DFT results

DFT (r2SCAN) predicts that Ba₃Sr₃As₂PBr₃ in No. 8 (biaxially strained by +3.6% in the (010) plane) has an ε(0) of 14.4. DFT-PBEsol predicts that BeCd₂ZnS₄ in No. 160 (uniaxially strained by -1.2% along [112̄0]) has an ε(0) of 9.6.